Calculated properties

CuAu-ordered Ga$_{0.5}$Al$_{0.5}$As (space group P$\bar{4}$m2), Ru$_{Ga}$ defect, chemically ordered alloy by r2SCAN with HSE06 band edges (remark: a charge may not be stable) -> lowest stable charge state -2 e
2H-WSe$_2$, Cr$_{i}$ defect by DD-RSH-CAM (remark: a lower state may be missing; this method missed its lab check) -> lowest stable charge state 0.00 e